Calculated properties

formula	space group	system	theory	median free path (heat carriers) [nm]	median speed (heat carriers) [km/s]	median lifetime (heat carriers) [ps]
orthorhombic calcium molybdenum oxide CaMo2O4	Pmmn, #59	evaluated at temperature T = 300 K	r2SCAN+U	49	3.2	14
orthorhombic SrBiO2I	Cmcm, #63	evaluated at temperature T = 600 K	DFT-r2SCAN	7.2	1.8	4.8
rhombohedral barium nickel oxide Ba4NiO6	R-3c, #167	evaluated at temperature T = 300 K	r2SCAN+U	31	2.2	12
monoclinic ZnAl2Se2S2	C2, #5	evaluated at temperature T = 300 K	DFT-r2SCAN	150	2.8	48
tetragonal Sr2TeF2	I4/mmm, #139	evaluated at temperature T = 600 K	DFT-r2SCAN	6.6	2.2	3.0
orthorhombic Sr3LaMnCrO8	Amm2, #38	evaluated at temperature T = 300 K	r2SCAN+U	55	3.5	13
trigonal cobalt platinum fluoride CoPtF6	P-31c, #163	evaluated at temperature T = 600 K	r2SCAN+U	12	2.2	5.2
β-oxovanadium(V) phosphate	-	evaluated at temperature T = 600 K	DFT-r2SCAN	5.1	3.0	2.0
LaS2	Pnma	at 300 K	DFT-r2SCAN	22	2.6	8.7
orthorhombic ordered CdSe0.75S0.25	Pmn21, #31	evaluated at temperature T = 300 K	r2SCAN+rVV10	130	1.5	85
CuGaTeS	I212121	at 600 K	DFT-r2SCAN	47	2.2	20
KMgP	P4/nmm	at 300 K	DFT-r2SCAN	23	2.9	6.8